AuCdCsS₂ [Cmme] by r2SCAN+rVV10 → rms displacement along one axis at 298 K (Cs) 0.169 Å, rms displacement along one axis at 298 K (Cd) 0.152 Å, rms displacement along one axis at 298 K (Au) 0.144 Å, rms displacement along one axis at 298 K (S) 0.143 Å
TiPdNi₂O₆ [R3] by r2SCAN+U → rms displacement along one axis at 298 K (Ni) 0.064 Å, rms displacement along one axis at 298 K (Pd) 0.049 Å, rms displacement along one axis at 298 K (Ti) 0.061 Å, rms displacement along one axis at 298 K (O) 0.070 Å
AgZn3(CO3)4 [C2] by r²SCAN → rms displacement along one axis at 298 K (Ag) 0.096 Å, rms displacement along one axis at 298 K (Zn) 0.087 Å, rms displacement along one axis at 298 K (C) 0.080 Å, rms displacement along one axis at 298 K (O) 0.099 Å
InAuSe₂ [P4₂/m] by r2SCAN+rVV10 → rms displacement along one axis at 298 K (Au) 0.178 Å, rms displacement along one axis at 298 K (In) 0.193 Å, rms displacement along one axis at 298 K (Se) 0.181 Å
ZnLa₃O [Imma] by r2SCAN+rVV10 → rms displacement along one axis at 298 K (La) 0.121 Å, rms displacement along one axis at 298 K (Zn) 0.141 Å, rms displacement along one axis at 298 K (O) 0.101 Å
NiZnF₄ [P-1] by r2SCAN+U → rms displacement along one axis at 298 K (Zn) 0.092 Å, rms displacement along one axis at 298 K (Ni) 0.087 Å, rms displacement along one axis at 298 K (F) 0.107 Å
AmLi₃Sb₂ [P-3m1] by r²SCAN → rms displacement along one axis at 298 K (Li) 0.148 Å, rms displacement along one axis at 298 K (Am) 0.093 Å, rms displacement along one axis at 298 K (Sb) 0.099 Å
SnLa [Cmcm] by r²SCAN → rms displacement along one axis at 298 K (La) 0.092 Å, rms displacement along one axis at 298 K (Sn) 0.098 Å